DFT results

RbTe3 (Cmcm), scheme: MBD-FI, parts: layers | HSE06 without dispersion (on r2SCAN+rVV10's structures) | HSE06 exfoliation energy without dispersion correction 1.0 meV/Å²
HfTaSe4 (P2/m), scheme: MBD-FI, parts: layers | HSE06 without dispersion (on r2SCAN+rVV10's structures) | HSE06 exfoliation energy without dispersion correction -1.5 meV/Å²
SnSb2O6(OH)2 (C2/m), scheme: MBD-FI, parts: layers | HSE06 without dispersion (on r2SCAN+rVV10's structures) | HSE06 exfoliation energy without dispersion correction 32.1 meV/Å²
HAsO3 (arsenenic acid) (P-1), scheme: MBD, parts: layers | HSE06 without dispersion (on r2SCAN+D4's structures) | HSE06 exfoliation energy without dispersion correction 22.6 meV/Å²
AlTe3 (P-3m1), scheme: MBD-FI, parts: layers | HSE06 without dispersion (on r2SCAN+D4's structures) | HSE06 exfoliation energy without dispersion correction 0.0 meV/Å²